Simulation summary

* monoclinic zirconium dioxide in P2_1/c, pair made of a substitutional strontium impurity at the zirconium site and a substitutional tantalum impurity at the zirconium site, net charge -1 e: r2SCAN meta-GGA (remark: such values missed their lab check) O 1s binding energy shift relative to defect-free bulk in the initial-state approximation (single atom 1.3 Å from the defect centre) -0.22 eV, O 1s binding energy shift relative to defect-free bulk in the initial-state approximation (single atom 1.4 Å from the defect centre) -0.02 eV, O 1s binding energy shift relative to defect-free bulk in the initial-state approximation (single atom 2.4 Å from the defect centre) 0.28 eV, initial-state ΔE_B(O 1s), defective minus perfect crystal, for a single atom 2.7 Å from the defect centre (lower signed value of 2 site types there) -0.77 eV, O 1s BE shift vs. defect-free bulk in the initial-state approximation (single atom 2.7 Å from the defect centre, higher-valued of 2 environments at this distance) -0.10 eV, O 1s binding energy shift relative to defect-free bulk in the initial-state approximation (single atom 2.9 Å from the defect centre) -0.41 eV